Calculated properties

Within HSEsol, a 2D form of CdI2-type SnSe2 (thickness of 2 layers) is found to have an ionization potential of 6.5 eV.
Within DFT-LDA, a 2D form of Si2CO2 (I-4m2) (thickness of 3 layers) is found to have an ionization potential of 7.6 eV.
The (001) face of ZnSnO3 (C2/m) (d_slab = 11.8 Å) was studied in PBE+U, where its ionization potential equals 7.8 eV.
Within revPBE+D3, a sheet of MgCdCl4 is found to have an ionization potential of 7.9 eV.
Within r²SCAN+rVV10, a 2D form of Sn2GeSe6 (P-31m) (number of layers: 1) is found to have an ionization potential of 6.2 eV.
Within PBE0@PBE, the (11-20) face of MgCdZnTe3 (P3m1) (d_slab = 4.5 Å) is found to have an ionization potential of 6.5 eV.
Within r2SCAN meta-GGA, the (110) face of GaAs (d_slab = 22.0 Å) is found to have an ionization potential of 5.1 eV. As measured, it has an ionisation energy of 5.5 eV (zinc blende, single crystal, (110) face, cleaved in UHV).
Within GGA-PBE, the (11-20) face of BaS (P6_3/mmc) (d_slab = 6.6 Å) is found to have an ionization potential of 3.8 eV. In experiments on BaS (cubic, Fm-3m), the ionisation energy is 4.9 eV (298 K, photoelectric threshold).
The (100) face of ferroelectric orthorhombic ZrO2 (d_slab = 8.0 Å) was studied in HSE06@PBE, where its ionization potential equals 8.4 eV.
Within RPBE, a sheet of BiTeI (under +0.75% of biaxial strain in its plane) (remark: doubtful) is found to have an ionization potential of 5.6 eV.
The (001) face of BiSb (P2/m) (d_slab = 6.4 Å) was studied in HSE06 hybrid DFT (remark: doubtful: the k-points may have missed a band edge, or a crossing of bands), where its ionization potential equals 4.0 eV.
Within HSE06 hybrid DFT, the (11-20) face of CdHgZnSe3 (P3m1) (d_slab = 8.6 Å) is found to have an ionization potential of 6.2 eV.
Within RPBE, a 2D form of In6TeS5 (remark: doubtful) is found to have an ionization potential of 6.2 eV.
A 2D form of InGaSSe (P-3m1) (thickness of 3 layers) was studied in HSEsol (remark: doubtful), where its ionization potential equals 6.3 eV.
The (0001) surface of corundum-type In2O3 (R-3c) (4.9 Å film) was studied in GGA-PBE, where its ionization potential equals 5.6 eV. As measured, In2O3 (Ia-3) has an ionisation energy of 8.15 eV.
The (11-20) face of rhombohedral BiAlO3 (d_slab = 8.1 Å) was studied in GGA-PBE, where its ionization potential equals 5.3 eV.
Within HSE06@PBE, a (111) film of Rb2S (about 9 Å thick) is found to have an ionization potential of 3.6 eV.
The (010) surface of BaSeO3 (P21/m) (5.6 Å film) was studied in HSE06@PBE, where its ionization potential equals 7.3 eV.
The (11-20) face of HgCdSeTe (R3m) (d_slab = 9.1 Å) was studied in HSE06 hybrid DFT, where its ionization potential equals 5.8 eV.
Within GGA-PBE, the (110) face of ordered Mg0.5Zn0.5O (P4/mmm) (d_slab = 4.3 Å) is found to have an ionization potential of 4.6 eV.
Within GGA-PBE, the (110) face of ordered Ge0.5Si0.5O2 (C222_1) (d_slab = 15.2 Å) is found to have an ionization potential of 8.2 eV.
Within HSE06@PBE, the (0001) face of quartz-type GeO2 (d_slab = 9.6 Å) is found to have an ionization potential of 9.6 eV.
The (001) face of ZrGeO4 (I4_1/a) (d_slab = 10.5 Å) was studied in HSE06@PBE, where its ionization potential equals 8.8 eV.
The (010) face of ordered AlP0.75As0.25 (Cm) (d_slab = 7.9 Å) was studied in r2SCAN meta-GGA, where its ionization potential equals 5.9 eV.
Within GGA-PBEsol, the (11-20) surface of Pb2SSe (R-3m) (10.8 Å film) is found to have an ionization potential of 4.5 eV.
Within PBEsol+D3(BJ), the (11-20) face of Ga2NP (P3m1) (d_slab = 5.3 Å) is found to have an ionization potential of 5.4 eV.
A film, in (0001) orientation, of SiO2 (t ≈ 7 Å, outermost O atoms replaced with S) was studied in PBEsol+D3(BJ), where its ionization potential equals 6.9 eV.
Within HSE06 hybrid DFT, a 2D form of HfSSe (P3m1) (thickness of 3 layers) (remark: doubtful) is found to have an ionization potential of 6.1 eV.
The (110) face of Cs3CoF6 (Fm-3m) (d_slab = 6.8 Å) was studied in r2SCAN meta-GGA (remark: not the ground state), where its ionization potential equals 5.2 eV.
A 2D form of 1T-HfS2 (thickness of 2 layers) was studied in r2SCAN meta-GGA, where its ionization potential equals 6.7 eV.
Within HSEsol, a 2D form of GeSb2Se4 (R3m) (number of layers: 1) (remark: doubtful) is found to have an ionization potential of 5.1 eV.
The (001) surface of MgSn2O5 (Cmcm) (15.3 Å film) was studied in GGA-PBEsol, where its ionization potential equals 6.5 eV.